According to LAK, SrPdAg (Imma) has an electronic density of states near the Fermi level (within about 0.4 eV) of 0.332 states/eV per atom.

According to MACE-MPA-0 (machine-learned potential), a neutral C vacancy (site 1 of 4) in NbTi5C6 (P2/m) (24-atom cell, from the pure elements) has an E$_{f}$ of 0.70 eV.

According to r²SCAN, Ge substituting for Sb (9-fold site) in BaPd6Sb4 (P-6m2) (1 in 12) has a lattice parameter a of 7.684 Å, a cell length c of 4.320 Å, a ⟨d$_{NN}$⟩ (dopant site, 9-fold coordination) of 2.620 Å and a lattice volume change on a per-atom basis of -1.292 %.

At the r²SCAN level, a substitutional selenium impurity at the sulfur site (Se$_\text{S}$) in Al$_{2}$SiS (I-42d) (10% Se) shows a calculated largest eigenvalue gap in the neighborhood of the Fermi level of 1.414 eV and a calculated gap between the highest occupied and lowest unoccupied levels of 1.414 eV.